Relaxed structures from a DFT study of a Si vacancy near the interface of nitrided SiO2 on the polar faces of 4H-SiC

They can include metastable forms and reference structures, such as a clean host or a free molecule. Learned potentials proposed many of the starting structures, and made any amorphous part.

A periodic cell (C83H3N13O62Si121, charge -1, net moment 3 μB), relaxed in r2SCAN:
282
Lattice="11.0972 0 0 -0.4268 11.089 0 -0.4669 -0.38 26.8402" pbc="T T T"
C 8.01 0.703 0.568
C 2.048 2.073 0.721
C 3.31 7.297 0.695
C 0.234 7.956 0.716
C 10.146 2.938 0.823
C 6.366 6.526 0.776
N 5.029 1.389 0.929
C 1.225 5.073 0.894
N 8.408 8.792 0.921
N 5.439 9.572 0.883
N 2.479 10.26 0.941
N 10.57 10.978 0.918
N 7.116 3.615 0.984
N 4.214 4.299 0.978
N 9.272 5.831 1.033
Si 9.753 1.127 1.346
Si 5.051 7.86 1.297
Si 2.022 8.563 1.349
Si 10.084 9.3 1.343
Si 7.136 10.008 1.293
Si 1.606 0.329 1.385
Si 6.701 1.909 1.37
Si 3.78 2.601 1.373
Si 0.782 3.341 1.448
Si 2.961 5.529 1.442
Si 8.078 7.086 1.443
Si 4.165 10.766 1.373
Si 8.797 4.141 1.458
Si 5.862 4.786 1.452
Si -0.144 6.27 1.512
C 5.02 7.774 3.205
C 2.034 8.503 3.223
C 10.176 9.256 3.247
C 7.166 10.028 3.226
C 1.616 0.399 3.252
C 9.705 1.114 3.256
C 6.733 1.859 3.256
C 3.737 2.606 3.263
C 0.757 3.344 3.311
C 8.85 4.087 3.32
C 5.877 4.837 3.314
C 2.896 5.573 3.306
C 8.014 7.069 3.32
C 4.172 10.74 3.251
C -0.113 6.318 3.365
Si 6.302 0.14 3.892
Si 3.314 0.88 3.893
Si 0.327 1.604 3.909
Si 8.432 2.343 3.909
Si 5.446 3.096 3.909
Si 2.468 3.836 3.923
Si 10.562 4.581 3.945
Si 7.579 5.335 3.94
Si 4.596 6.069 3.915
Si 1.611 6.811 3.93
Si 6.714 8.296 3.884
Si 3.734 9.01 3.863
Si 8.893 10.446 3.917
Si 9.717 7.604 3.978
Si 0.782 9.757 3.983
C 6.298 0.134 5.791
C 3.316 0.875 5.777
C 0.309 1.609 5.789
C 8.436 2.31 5.797
C 5.443 3.094 5.796
C 2.45 3.836 5.804
C 10.543 4.617 5.818
C 7.57 5.321 5.817
C 4.579 6.061 5.801
C 1.591 6.815 5.809
C 6.683 8.271 5.789
C 3.729 9.013 5.761
C 9.681 7.725 5.902
C 8.926 10.32 5.873
Si 1.596 0.267 6.343
Si 9.73 1.049 6.41
Si 6.717 1.853 6.418
Si 3.724 2.592 6.407
Si 0.734 3.34 6.409
Si 8.846 4.071 6.411
Si 5.853 4.824 6.423
Si 2.865 5.577 6.416
Si -0.13 6.379 6.425
Si 7.97 7.058 6.438
Si 4.975 7.784 6.419
Si 1.965 8.616 6.374
Si 7.128 9.975 6.427
Si 4.145 10.727 6.402
C 9.719 9.145 6.572
C 10.043 9.238 8.122
C 1.567 0.353 8.265
C 9.678 1.099 8.28
C 6.697 1.857 8.31
C 3.72 2.595 8.289
C 0.725 3.336 8.291
C 8.819 4.08 8.285
C 5.835 4.814 8.315
C 2.866 5.558 8.296
C -0.146 6.306 8.293
C 7.955 7.032 8.325
C 4.972 7.773 8.314
C 1.988 8.51 8.315
C 7.1 9.987 8.315
C 4.125 10.723 8.307
Si 7.973 0.621 8.93
Si 4.983 1.359 8.932
Si 2.014 2.062 8.865
Si 10.087 2.83 8.863
Si 7.12 3.587 8.934
Si 4.128 4.319 8.942
Si 1.153 5.094 8.884
Si 9.254 5.8 8.928
Si 6.248 6.54 8.945
Si 3.26 7.281 8.942
Si 0.261 8.037 8.881
Si 8.382 8.761 8.925
Si 5.395 9.49 8.946
Si 2.406 10.228 8.933
Si -0.563 10.953 8.862
C 2.029 2.062 10.74
C 10.074 2.828 10.716
C -0.13 -0.123 10.799
C 7.972 0.627 10.831
C 4.979 1.36 10.833
C 7.124 3.591 10.833
C 1.151 5.103 10.751
C 9.255 5.794 10.833
C 6.257 6.538 10.845
C 0.251 8.027 10.822
C 8.399 8.772 10.827
C 4.132 4.321 10.857
C 3.263 7.264 10.863
C 5.396 9.477 10.85
C 2.412 10.225 10.857
Si 0.721 3.329 11.145
Si 9.698 1.129 11.415
Si 6.685 1.866 11.438
Si 8.853 4.056 11.434
Si 7.974 7.041 11.432
Si 7.103 9.992 11.448
Si 1.571 0.383 11.473
Si 3.687 2.592 11.456
Si 5.849 4.815 11.477
Si 2.831 5.537 11.485
Si -0.136 6.28 11.467
Si 4.966 7.745 11.491
Si 1.963 8.493 11.464
Si 10.1 9.274 11.461
Si 4.122 10.721 11.457
C 0.723 3.324 12.873
C 9.715 1.161 13.324
C 6.671 1.877 13.312
C 7.984 7.052 13.303
C 7.096 10.002 13.341
C 3.675 2.605 13.373
C 8.888 4.045 13.358
C 5.89 4.826 13.398
C 2.812 5.498 13.432
C -0.142 6.253 13.436
C 4.953 7.717 13.419
C 1.949 8.481 13.362
C 10.098 9.306 13.38
C 4.121 10.707 13.353
C 1.575 0.41 13.484
Si 6.241 0.153 13.944
Si 0.345 1.832 13.891
Si 8.396 2.35 13.918
Si 2.2 3.731 13.89
Si -0.387 4.379 13.894
Si 7.65 5.325 13.925
Si 3.666 8.978 13.922
Si 8.792 10.547 13.938
Si 3.317 0.882 14.003
Si 5.409 3.121 13.989
Si 9.664 7.579 13.952
Si 6.684 8.258 13.971
Si 4.538 5.959 14.057
Si 1.553 6.729 14.076
Si 0.702 9.741 14.06
C 0.72 3.295 15.194
O 7.942 5.45 15.544
H 6.7 8.252 15.453
O 3.471 8.941 15.549
O 3.625 0.964 15.634
O 8.382 2.182 15.563
O 8.545 10.73 15.58
N 6.29 0.402 15.694
O 4.544 5.678 15.705
N 9.497 7.774 15.671
N 5.365 3.098 15.757
N 0.723 9.431 15.818
N 1.619 6.796 15.864
Si 7.914 0.746 16.189
Si 5.045 1.458 16.292
H 0.701 3.27 16.284
Si 2.119 8.44 16.29
Si 8.978 6.32 16.432
Si 5.008 4.492 16.735
O 10.348 5.444 16.715
Si -0.631 8.777 16.698
Si 0.603 6.259 17.181
O 6.12 5.168 17.721
O 0.021 7.688 17.729
O 7.914 0.86 17.772
O 3.918 3.929 17.844
O 8.218 6.773 17.758
O 2.583 8.43 17.82
O 9.757 9.692 17.834
O 4.897 1.508 17.913
Si 6.872 6.346 18.529
O 1.156 5.662 18.611
O 5.953 7.672 18.701
O 0.275 0.655 18.833
Si 3.996 2.583 18.758
O 2.508 1.994 18.97
Si 10.008 10.47 19.224
Si 7.619 0.381 19.276
O 6.023 10.339 19.328
Si 2.462 8.858 19.356
O 2.071 10.427 19.376
Si 1.717 0.744 19.573
Si 5.531 8.836 19.748
O 8.998 -0.248 19.794
O 7.434 5.811 19.942
Si 0.679 6.38 20.029
O 3.94 8.776 19.994
O 7.412 1.732 20.135
O 10.137 6.218 20.114
O 1.426 7.841 20.094
O 4.627 2.785 20.224
O -0.378 9.814 20.566
Si 8.806 5.516 20.755
O 8.93 3.887 20.855
O 1.414 0.871 21.174
O 6.219 8.45 21.152
Si 7.921 2.705 21.339
O 1.182 5.662 21.398
Si 5.134 2.61 21.747
Si 0.211 10.677 21.836
O 6.551 3.389 21.895
O 5.46 1.073 22.17
O 8.583 6.122 22.226
O 7.603 10.419 22.162
O 8.65 1.832 22.496
Si 6.612 9.202 22.513
O 10.526 0.047 22.778
O 3.993 3.12 22.753
O 1.27 9.914 22.798
Si 8.969 0.326 23.011
Si 1.299 5.788 23.005
O 5.324 9.81 23.268
O 2.354 6.931 23.437
O 7.351 8.153 23.446
O 1.851 4.379 23.542
Si 7.747 6.6 23.505
Si 5.296 0.24 23.552
O 6.418 5.694 23.68
O -0.086 6.123 23.756
O 3.731 0.23 23.865
Si 3.198 3.665 24.043
Si 2.046 10.364 24.162
O 8.622 0.004 24.574
O 4.606 7.316 24.668
O 6.154 0.867 24.794
O 4.22 4.678 24.781
Si 5.314 5.864 24.842
O 8.655 6.538 24.817
Si 3.009 7.525 24.786
O 2.591 9.061 24.92
O 1.516 0.14 25.122
O 2.659 2.534 25.062
Si 10.141 6.051 25.125
O -0.042 2.163 25.218
O 8.289 2.357 25.36
Si 7.617 0.859 25.54
O 9.987 4.466 25.478
Si 1.436 1.659 25.696
Si 9.748 2.907 25.848
O 2.558 6.698 26.112
O -0.277 7.15 26.141
O 6.146 5.883 26.218
H 0.788 4.71 26.644

A periodic cell (C83H3N13O62Si121, charge -2, net moment 2 μB), relaxed in r2SCAN:
282
Lattice="11.0972 0 0 -0.4268 11.089 0 -0.4669 -0.38 26.8402" pbc="T T T"
C 7.984 0.735 0.529
C 2.019 2.078 0.73
C 3.296 7.318 0.735
C 0.21 7.981 0.71
C 10.13 2.995 0.768
C 6.347 6.549 0.796
N 4.996 1.401 0.919
C 1.215 5.09 0.889
N 8.372 8.822 0.907
N 5.406 9.592 0.877
N 10.546 10.999 0.883
N 7.089 3.639 0.965
N 4.193 4.308 0.991
N 9.254 5.867 1.015
N 2.446 10.267 0.954
Si 9.733 1.187 1.274
Si 5.038 7.888 1.324
Si 10.042 9.328 1.32
Si 7.107 10.049 1.287
Si 1.566 0.334 1.389
Si 6.677 1.927 1.353
Si 3.753 2.606 1.38
Si 0.755 3.36 1.437
Si 8.777 4.17 1.432
Si 8.061 7.121 1.45
Si 1.989 8.574 1.373
Si 4.138 10.781 1.383
Si 5.845 4.804 1.459
Si 2.945 5.542 1.455
Si -0.159 6.288 1.504
C 9.687 1.229 3.118
C 6.698 1.883 3.234
C 5.015 7.809 3.237
C 10.122 9.284 3.214
C 7.141 10.087 3.206
C 1.559 0.376 3.28
C 3.706 2.6 3.272
C 0.744 3.354 3.303
C 8.827 4.126 3.295
C 5.865 4.855 3.319
C 2.892 5.582 3.318
C 8.003 7.106 3.329
C 1.987 8.518 3.272
C 4.135 10.753 3.262
C -0.124 6.326 3.357
Si 6.271 0.167 3.889
Si 3.266 0.871 3.905
Si 0.272 1.612 3.889
Si 8.401 2.381 3.858
Si 5.423 3.11 3.907
Si 2.452 3.84 3.924
Si 10.541 4.583 3.928
Si 7.572 5.367 3.935
Si 4.598 6.09 3.924
Si 1.598 6.798 3.926
Si 6.738 8.369 3.901
Si 3.71 9.029 3.886
Si 0.676 9.732 3.938
Si 8.889 10.627 3.866
Si 9.717 7.622 3.968
C 8.38 2.314 5.746
C 6.222 0.163 5.786
C 3.234 0.839 5.801
C 0.208 1.525 5.771
C 5.414 3.11 5.797
C 2.429 3.813 5.805
C 10.544 4.557 5.805
C 7.598 5.358 5.816
C 4.606 6.088 5.81
C 1.609 6.766 5.816
C 6.774 8.385 5.809
C 3.709 9.004 5.792
C 9.799 7.693 5.9
C 0.583 9.617 5.888
Si 9.463 0.81 6.268
Si 1.495 0.32 6.407
Si 6.687 1.863 6.403
Si 3.704 2.579 6.411
Si 0.696 3.27 6.397
Si 8.838 4.043 6.395
Si 5.872 4.841 6.423
Si 2.893 5.544 6.419
Si -0.103 6.289 6.425
Si 8.038 7.118 6.439
Si 5.038 7.824 6.43
Si 2.01 8.48 6.445
Si 4.119 10.726 6.42
Si 7.172 10.166 6.514
C 10.426 8.957 6.585
C 10.169 9.184 8.133
C 9.675 1.034 8.234
C 1.58 0.335 8.284
C 6.704 1.841 8.307
C 3.729 2.578 8.296
C 0.732 3.294 8.283
C 8.831 4.047 8.274
C 5.856 4.805 8.316
C 2.885 5.532 8.302
C -0.119 6.265 8.298
C 7.992 7.021 8.324
C 5.001 7.76 8.324
C 2.021 8.477 8.338
C 4.135 10.705 8.325
C 7.094 9.965 8.386
Si 10.091 2.765 8.83
Si 7.99 0.601 8.942
Si 4.998 1.343 8.939
Si 2.028 2.046 8.883
Si 7.134 3.565 8.929
Si 4.151 4.299 8.947
Si 1.169 5.047 8.887
Si 9.277 5.765 8.925
Si 6.281 6.529 8.945
Si 0.308 7.978 8.941
Si 8.435 8.753 8.894
Si -0.555 10.931 8.868
Si 3.301 7.248 8.96
Si 5.41 9.469 8.975
Si 2.427 10.209 8.955
C 10.088 2.796 10.701
C -0.114 -0.146 10.807
C 7.984 0.612 10.842
C 4.994 1.339 10.84
C 2.043 2.038 10.751
C 7.138 3.571 10.83
C 1.17 5.068 10.755
C 9.278 5.767 10.832
C 6.28 6.523 10.846
C 8.437 8.756 10.812
C 4.151 4.299 10.863
C 3.286 7.238 10.87
C 0.284 7.986 10.857
C 5.403 9.456 10.876
C 2.423 10.197 10.87
Si 0.728 3.298 11.152
Si 9.71 1.108 11.419
Si 6.701 1.847 11.442
Si 8.871 4.026 11.427
Si 8.003 7.023 11.424
Si 7.124 9.973 11.442
Si 1.587 0.362 11.488
Si 3.702 2.567 11.464
Si 5.87 4.797 11.475
Si 2.844 5.511 11.493
Si -0.111 6.243 11.484
Si 4.987 7.725 11.501
Si 1.989 8.462 11.488
Si 10.127 9.249 11.467
Si 4.136 10.701 11.473
C 0.736 3.298 12.883
C 9.73 1.14 13.327
C 6.684 1.86 13.317
C 8.007 7.035 13.299
C 7.118 9.981 13.342
C 3.691 2.584 13.379
C 8.906 4.023 13.355
C 5.909 4.807 13.399
C 2.829 5.476 13.437
C -0.123 6.224 13.447
C 4.973 7.694 13.427
C 1.972 8.46 13.383
C 10.12 9.286 13.388
C 4.138 10.687 13.369
C 1.594 0.391 13.491
Si 6.258 0.133 13.944
Si 0.357 1.805 13.907
Si 8.413 2.331 13.911
Si 2.218 3.709 13.904
Si -0.374 4.354 13.903
Si 7.669 5.305 13.918
Si 3.689 8.958 13.934
Si 8.812 10.528 13.942
Si 3.334 0.863 14.006
Si 5.424 3.104 13.989
Si 9.685 7.557 13.951
Si 6.707 8.238 13.969
Si 4.556 5.939 14.057
Si 1.57 6.704 14.078
Si 0.722 9.725 14.069
C 0.733 3.272 15.206
O 7.954 5.432 15.543
H 6.727 8.229 15.452
O 3.639 0.95 15.643
O 8.397 2.17 15.56
O 3.497 8.911 15.565
O 8.557 10.713 15.586
N 6.305 0.388 15.699
O 4.567 5.674 15.709
N 9.518 7.753 15.674
N 5.383 3.086 15.761
N 0.744 9.411 15.829
N 1.629 6.771 15.875
Si 7.929 0.737 16.184
Si 5.06 1.446 16.293
H 0.716 3.249 16.296
Si 2.136 8.413 16.291
Si 8.988 6.303 16.43
Si 5.018 4.481 16.73
O 10.351 5.427 16.742
Si -0.615 8.759 16.7
Si 0.61 6.243 17.191
O 6.122 5.155 17.733
O 8.217 6.767 17.75
O 0.031 7.674 17.741
O 7.931 0.863 17.768
O 3.915 3.926 17.832
O 2.594 8.402 17.826
O 9.766 9.676 17.835
O 4.907 1.507 17.918
Si 6.872 6.346 18.522
O 1.161 5.653 18.629
Si 3.992 2.583 18.747
O 5.948 7.672 18.689
O 0.266 0.653 18.829
O 2.505 1.985 18.951
Si 10.004 10.463 19.219
Si 7.62 0.384 19.266
O 6.022 10.343 19.311
Si 2.463 8.853 19.352
O 2.062 10.42 19.355
Si 1.713 0.739 19.559
Si 5.53 8.841 19.735
O 8.993 -0.256 19.789
O 7.434 5.832 19.944
Si 0.683 6.382 20.038
O 3.941 8.787 19.994
O 7.407 1.736 20.123
O 10.14 6.224 20.133
O 1.428 7.845 20.101
O 4.599 2.808 20.22
O -0.38 9.813 20.564
O 8.918 3.897 20.847
Si 8.8 5.528 20.76
O 6.221 8.46 21.137
O 1.419 0.867 21.161
Si 7.906 2.715 21.327
O 1.198 5.671 21.407
Si 5.113 2.631 21.741
Si 0.205 10.684 21.832
O 6.536 3.401 21.878
O 5.435 1.089 22.142
O 8.566 6.126 22.232
O 7.592 10.432 22.151
O 8.637 1.844 22.481
Si 6.598 9.217 22.5
O 10.514 0.066 22.76
O 3.984 3.144 22.761
O 1.255 9.922 22.802
Si 8.957 0.34 23.002
Si 1.299 5.813 23.015
O 5.303 9.829 23.239
O 7.327 8.166 23.436
Si 5.279 0.26 23.529
Si 7.735 6.618 23.511
O 2.351 6.952 23.458
O 1.842 4.403 23.561
O 6.414 5.703 23.699
O -0.096 6.169 23.732
O 3.714 0.253 23.843
Si 3.189 3.682 24.059
Si 2.037 10.384 24.161
O 8.606 0.021 24.559
O 4.6 7.333 24.665
O 6.144 0.899 24.754
O 4.212 4.696 24.793
O 8.654 6.589 24.814
Si 3.007 7.551 24.808
Si 5.306 5.883 24.859
O 2.597 9.091 24.92
O 1.505 0.159 25.116
O 2.649 2.548 25.072
Si 10.14 6.089 25.111
O -0.046 2.187 25.192
O 8.284 2.384 25.315
O 9.983 4.5 25.419
Si 7.601 0.891 25.52
Si 1.418 1.674 25.703
Si 9.741 2.947 25.811
O 2.558 6.742 26.141
O -0.262 7.167 26.129
O 6.131 5.917 26.234
H 0.786 4.728 26.639

A periodic cell (C83H3N13O62Si121, charge +2), relaxed in HSE06:
282
Lattice="11.0972 0 0 -0.4268 11.089 0 -0.4669 -0.38 26.8402" pbc="T T T"
C 7.988 0.703 0.552
C 2.03 2.066 0.731
C 3.285 7.293 0.698
C 0.203 7.945 0.656
C 10.129 2.942 0.815
C 6.333 6.516 0.762
C 1.212 5.064 0.885
N 8.364 8.787 0.881
N 5.405 9.571 0.895
N 10.545 10.98 0.89
N 5.007 1.379 0.952
N 7.094 3.608 0.999
N 4.193 4.285 1.005
N 9.243 5.824 1.034
N 2.451 10.254 0.966
Si 10.043 9.292 1.232
Si 7.102 10.013 1.244
Si 9.728 1.138 1.298
Si 5.022 7.856 1.288
Si 1.988 8.555 1.325
Si 1.577 0.33 1.351
Si 6.683 1.902 1.358
Si 3.759 2.59 1.377
Si 0.764 3.335 1.432
Si 8.773 4.133 1.441
Si 2.946 5.519 1.433
Si 8.043 7.079 1.399
Si 4.141 10.763 1.375
Si 5.842 4.779 1.45
Si -0.166 6.255 1.461
C 10.125 9.24 3.139
C 9.689 1.128 3.223
C 4.985 7.777 3.211
C 1.982 8.502 3.241
C 7.135 10.026 3.198
C 1.573 0.378 3.264
C 6.714 1.854 3.256
C 3.713 2.589 3.279
C 0.744 3.343 3.306
C 8.832 4.085 3.316
C 5.859 4.831 3.322
C 2.881 5.567 3.306
C -0.125 6.301 3.33
C 7.98 7.065 3.295
C 4.145 10.733 3.268
Si 9.693 7.569 3.846
Si 0.693 9.736 3.813
Si 8.857 10.471 3.782
Si 6.284 0.14 3.882
Si 3.287 0.865 3.897
Si 0.301 1.616 3.881
Si 8.409 2.345 3.893
Si 5.43 3.087 3.905
Si 2.455 3.831 3.916
Si 10.543 4.571 3.924
Si 7.563 5.33 3.926
Si 4.582 6.064 3.91
Si 1.592 6.787 3.904
Si 6.686 8.299 3.856
Si 3.699 9.011 3.866
C 6.321 0.114 5.789
C 3.263 0.836 5.796
C 0.303 1.636 5.776
C 8.439 2.306 5.791
C 5.443 3.085 5.797
C 2.45 3.836 5.801
C 10.541 4.629 5.808
C 7.595 5.355 5.811
C 4.58 6.063 5.798
C 1.591 6.788 5.796
C 9.743 7.797 5.812
C 6.665 8.28 5.768
C 3.649 9.011 5.78
C 0.467 9.674 5.795
C 9.018 10.307 5.773
C 10.109 9.261 5.935
Si 1.517 0.355 6.386
Si 9.741 1.058 6.382
Si 6.721 1.847 6.419
Si 3.72 2.589 6.409
Si 0.736 3.371 6.404
Si 8.847 4.078 6.405
Si 5.865 4.834 6.42
Si 2.881 5.56 6.413
Si -0.121 6.383 6.398
Si 7.989 7.115 6.405
Si 4.957 7.785 6.416
Si 1.927 8.505 6.413
Si 7.18 9.951 6.395
Si 4.148 10.716 6.413
C 1.559 0.33 8.269
C 9.701 1.048 8.265
C 6.713 1.857 8.305
C 3.728 2.596 8.284
C 0.728 3.347 8.282
C 8.831 4.078 8.274
C 5.856 4.828 8.305
C 2.871 5.57 8.289
C -0.159 6.362 8.277
C 8.013 7.072 8.3
C 4.981 7.786 8.305
C 1.955 8.535 8.313
C 7.178 9.987 8.291
C 4.151 10.724 8.307
Si 7.987 0.629 8.942
Si 5 1.367 8.941
Si 2.027 2.082 8.884
Si 10.098 2.827 8.865
Si 7.131 3.591 8.938
Si 4.143 4.329 8.947
Si 1.161 5.112 8.889
Si 9.265 5.796 8.937
Si 6.266 6.555 8.944
Si -0.105 -0.085 9.005
Si 3.274 7.28 8.96
Si 0.302 8.013 9.027
Si 8.391 8.762 9.008
Si 5.427 9.49 8.951
Si 2.439 10.239 8.961
C 2.041 2.063 10.736
C 10.082 2.826 10.706
C 1.158 5.114 10.742
C 7.989 0.633 10.828
C 4.992 1.368 10.828
C 7.137 3.598 10.824
C 4.144 4.332 10.848
C 9.271 5.798 10.829
C 6.278 6.55 10.83
C 5.421 9.486 10.84
C -0.109 -0.104 10.863
C 3.275 7.277 10.855
C 0.273 8.022 10.887
C 8.423 8.781 10.856
C 2.425 10.232 10.861
Si 0.73 3.334 11.141
Si 6.696 1.877 11.445
Si 8.862 4.058 11.443
Si 1.604 0.398 11.523
Si 9.699 1.149 11.454
Si 3.704 2.603 11.462
Si 5.864 4.822 11.481
Si 2.842 5.543 11.494
Si -0.128 6.264 11.511
Si 7.989 7.034 11.45
Si 4.987 7.754 11.498
Si 1.995 8.503 11.504
Si 10.119 9.282 11.523
Si 7.114 10.011 11.473
Si 4.146 10.731 11.467
C 0.732 3.331 12.861
C 9.727 1.172 13.337
C 6.683 1.888 13.305
C 7.999 7.06 13.3
C 7.108 10.012 13.344
C 4.138 10.713 13.347
C 3.686 2.615 13.361
C 8.904 4.049 13.35
C 5.906 4.834 13.385
C 2.822 5.504 13.419
C -0.13 6.252 13.444
C 4.967 7.722 13.408
C 1.966 8.487 13.371
C 10.111 9.316 13.402
C 1.593 0.418 13.489
Si 0.36 1.844 13.893
Si 8.402 2.36 13.931
Si 2.21 3.737 13.88
Si -0.374 4.38 13.902
Si 7.665 5.331 13.927
Si 3.684 8.984 13.933
Si 6.253 0.168 13.954
Si 3.338 0.893 14.006
Si 5.419 3.132 13.994
Si 9.676 7.582 13.973
Si 6.697 8.264 13.974
Si 8.798 10.559 13.961
Si 4.55 5.96 14.057
Si 1.567 6.733 14.092
Si 0.722 9.744 14.084
C 0.737 3.299 15.176
O 7.968 5.457 15.529
H 6.708 8.258 15.451
O 3.483 8.942 15.547
O 3.642 0.976 15.62
O 8.388 2.194 15.562
O 8.543 10.748 15.583
N 6.298 0.423 15.685
N 5.371 3.111 15.745
O 4.545 5.672 15.686
N 9.503 7.783 15.672
N 0.739 9.425 15.813
N 1.636 6.797 15.857
Si 7.916 0.764 16.204
Si 5.053 1.476 16.297
H 0.723 3.269 16.263
Si 2.134 8.437 16.299
Si 8.995 6.321 16.438
Si 5.012 4.501 16.741
O 10.371 5.447 16.676
Si -0.617 8.78 16.706
Si 0.616 6.255 17.18
O 6.129 5.186 17.698
O 0.035 7.681 17.713
O 7.904 0.877 17.775
O 3.924 3.933 17.835
O 8.229 6.768 17.75
O 2.59 8.43 17.818
O 9.787 9.703 17.827
O 4.902 1.527 17.905
Si 6.883 6.348 18.531
O 1.16 5.654 18.6
O 5.97 7.673 18.7
O 0.282 0.662 18.836
Si 3.995 2.592 18.762
O 2.517 1.987 18.961
Si 10.019 10.48 19.225
Si 7.62 0.377 19.279
O 6.027 10.336 19.315
Si 2.468 8.856 19.359
O 2.069 10.42 19.372
Si 1.725 0.742 19.573
Si 5.537 8.837 19.742
O 8.999 -0.259 19.774
O 7.452 5.796 19.927
Si 0.69 6.37 20.025
O 3.947 8.772 19.983
O 7.416 1.719 20.146
O 10.154 6.198 20.124
O 1.429 7.833 20.078
O 4.621 2.799 20.224
O -0.375 9.825 20.568
Si 8.814 5.504 20.751
O 8.931 3.878 20.863
O 6.218 8.46 21.148
O 1.429 0.869 21.173
Si 7.92 2.701 21.341
O 1.214 5.657 21.387
Si 5.131 2.613 21.743
Si 0.214 10.688 21.832
O 6.55 3.378 21.898
O 5.433 1.073 22.169
O 8.57 6.117 22.218
O 7.617 10.415 22.166
O 8.643 1.834 22.508
Si 6.615 9.206 22.505
O 10.535 0.063 22.78
O 4.001 3.122 22.764
O 1.26 9.922 22.81
Si 8.979 0.33 22.999
Si 1.307 5.771 22.987
O 5.334 9.816 23.27
O 7.342 8.153 23.445
Si 5.285 0.236 23.541
O 1.845 4.365 23.541
Si 7.734 6.604 23.485
O 2.349 6.91 23.461
O 6.403 5.704 23.69
O -0.086 6.103 23.73
O 3.73 0.21 23.897
Si 3.196 3.664 24.037
Si 2.036 10.357 24.165
O 8.629 0.022 24.573
O 4.585 7.318 24.722
O 6.139 0.87 24.792
O 4.199 4.684 24.796
Si 5.295 5.864 24.837
O 8.647 6.533 24.802
Si 2.988 7.523 24.796
O 2.549 9.05 24.945
O 1.52 0.136 25.15
O 2.655 2.547 25.084
Si 10.132 6.044 25.076
O -0.046 2.168 25.235
O 8.272 2.372 25.374
Si 7.603 0.871 25.499
O 9.985 4.475 25.495
Si 1.435 1.661 25.678
Si 9.738 2.915 25.826
O 2.532 6.714 26.145
O -0.277 7.124 26.12
O 6.114 5.864 26.232
H 0.782 4.692 26.635
